Simulation summary

SCAN+rVV10 predicts that C5 N4 [R3c] (under +6.75% shear between [11̄00] and [112̄0]) (remark: doubtful) has a directional harmonic mean hole mass ⟨1/mh*⟩⁻¹ of 3.156 m_e.
EV93 predicts that C₁₆H₈N₂ [P1̄] (remark: doubtful) has a directional harmonic mean hole mass ⟨1/mh*⟩⁻¹ of 3.892 m_e.
rVV10 gives C₆H₂F₄O₂ [P2₁/c] (at 3 GPa) a directional harmonic mean hole mass ⟨1/mh*⟩⁻¹ of 5.488 m_e.
r2SCAN meta-GGA gives NaLi2Rh3Se6 [R-3] (on the lattice of NaLi2Rh3S6) a directional harmonic mean hole mass ⟨1/mh*⟩⁻¹ of 1.352 m_e.
DFT (PBEsol) predicts that the potassium lithium thallium phosphide KLiTlP [R3m] has a directional harmonic mean hole mass ⟨1/mh*⟩⁻¹ of 0.550 m_e, a Voigt–Reuss–Hill shear modulus of 12.81 GPa, a Hill Young's modulus EH of 32.48 GPa, an elastic stiffness constant C11 of 51.24 GPa and an elastic stiffness constant C12 of 18.47 GPa.
LAK predicts that Al4 Ge1 S10 Zr1 [Amm2] has a directional harmonic mean hole mass ⟨1/mh*⟩⁻¹ of 0.593 m_e.
r2SCAN meta-GGA gives Cd1 O4 Te1 [Pmn2₁] (remark: doubtful) a directional harmonic mean hole mass ⟨1/mh*⟩⁻¹ of 2.114 m_e.
vdW-DF-C09 predicts that C₉H₈BrNS [P1̄] (at 0.5 GPa) (remark: doubtful: the cells may differ in a second way, such as a distortion that only some of them made, so their differences needn't come from the stated change) has a directional harmonic mean hole mass ⟨1/mh*⟩⁻¹ of 3.256 m_e.
AM05 gives CuZnAlSe3 [Cm] (remark: doubtful) a directional harmonic mean hole mass ⟨1/mh*⟩⁻¹ of 0.878 m_e.
r2SCAN meta-GGA predicts that the barium platinum oxide BaPtO₃ [P6₃/mmc] (remark: doubtful) has a directional harmonic mean hole mass ⟨1/mh*⟩⁻¹ of 2.000 m_e.
r2SCAN+D3(BJ) predicts that C4 O2 Se4 [P2₁/c] has a directional harmonic mean hole mass ⟨1/mh*⟩⁻¹ of 3.038 m_e.
r2SCAN meta-GGA gives tetragonal CaTiO3 [I4/mcm] (-0.75% uniaxial strain along [110]) (remark: doubtful) a directional harmonic mean hole mass ⟨1/mh*⟩⁻¹ of 1.902 m_e.
AM05 gives Al2 S1 Se2 [I4₁md] (at 1 GPa) a directional harmonic mean hole mass ⟨1/mh*⟩⁻¹ of 0.495 m_e.
DFT-LDA gives the yttrium lithium oxide YLiO₂ [P6₃/mmc] a directional harmonic mean hole mass ⟨1/mh*⟩⁻¹ of 1.317 m_e.
r2SCAN+D3(BJ) gives Xe [Im3̄m] (remark: doubtful) a directional harmonic mean hole mass ⟨1/mh*⟩⁻¹ of 1.596 m_e.
rVV10 gives C6 F1 I2 N3 O6 [C2] (at 1 GPa) (remark: doubtful) a directional harmonic mean hole mass ⟨1/mh*⟩⁻¹ of 3.554 m_e.
rev-vdW-DF2 predicts that Mo2 Se3 Te5 W2 [Cm] (at 2 GPa) has a directional harmonic mean hole mass ⟨1/mh*⟩⁻¹ of 1.277 m_e.
mBEEF predicts that the lead scandium oxide Pb₂Sc₂O₅ [P4/mmm] has a directional harmonic mean hole mass ⟨1/mh*⟩⁻¹ of 0.716 m_e.
optPBE-vdW predicts that C₂H₆O₆ [P2₁/c] (at 6 GPa) (remark: doubtful) has a directional harmonic mean hole mass ⟨1/mh*⟩⁻¹ of 1.607 m_e.
r2SCAN+D3(BJ) gives MgSb4O8 [P-1] (on the lattice of MgBi4O8) a directional harmonic mean hole mass ⟨1/mh*⟩⁻¹ of 1.471 m_e.
mBEEF gives the rubidium tantalum niobium oxide Rb₂TaNbO₆ [Imm2] (remark: doubtful) a directional harmonic mean hole mass ⟨1/mh*⟩⁻¹ of 1.755 m_e.
r2SCAN+D3(BJ) predicts that Br1 Cl1 F1 H3 Pb1 [Pnma] (at 4 GPa) has a directional harmonic mean hole mass ⟨1/mh*⟩⁻¹ of 0.934 m_e.
MVS predicts that Ag5Se2Cl [C2/m] has a directional harmonic mean hole mass ⟨1/mh*⟩⁻¹ of 0.887 m_e.
DFT-LDA predicts that an isolated sheet of Bi1 I1 O1 (biaxially strained in plane by +2.25%) has a directional harmonic mean hole mass ⟨1/mh*⟩⁻¹ of 0.512 m_e, an energy difference ΔE with respect to the unstrained lattice of 9.649 meV atom⁻¹ and a mean in-plane 2D stress (positive = tensile) of 2.599 N/m.